Computed values

[rev-vdW-DF2] Cu1 Hf3 (110) surface (P4/mmm, no. 123), 6.6 Å thick film (remark: doubtful: it includes the strain energy of another functional's geometry): surface energy = 2.02 J/m2
[r2SCAN] Mg1 Sb1 Zr1 (001) surface (I4/mmm, no. 139), 22.1 Å thick film: surface energy = 0.57 J/m2
[PBEsol] Cd4 Se5 Sn1 (100) surface (I4/mmm, no. 139), 4.0 Å thick film: surface energy = 0.34 J/m2
[r2SCAN] Ir1 Sn1 Y1 (001) surface (Pnma, no. 62), 4.0 Å thick film: surface energy = 1.18 J/m2